Computed values

PET-MAD-S 1.6 (machine-learned potential) run on BaInN (P4/nmm, #129) finished: elastic stiffness c44 = 21.76 GPa, νH = 0.291, isotropic aggregate VP = 3.728 km/s, transverse sound velocity vt of the polycrystalline aggregate = 2.025 km/s, elastic Debye temperature θD = 233.6 K
MACE-MPA-0 (machine-learned potential) run on LaZn₃Al (I4mm, #107) finished: elastic stiffness c44 = 44.80 GPa, νH = 0.282, isotropic aggregate VP = 4.368 km/s, transverse sound velocity vt of the polycrystalline aggregate = 2.408 km/s, elastic Debye temperature θD = 292.8 K
PET-OMat-S (machine-learned potential) run on MgZn₄SSe₄ (R3m, #160) finished: elastic stiffness c44 = 21.05 GPa, νH = 0.300, isotropic aggregate VP = 4.447 km/s, transverse sound velocity vt of the polycrystalline aggregate = 2.377 km/s, elastic Debye temperature θD = 275.7 K
SevenNet-0 (machine-learned potential) run on MgCdHg₄Te₆ (P3m1, #156) finished: elastic stiffness c44 = 8.18 GPa, νH = 0.370, isotropic aggregate VP = 2.687 km/s, transverse sound velocity vt of the polycrystalline aggregate = 1.219 km/s, elastic Debye temperature θD = 123.4 K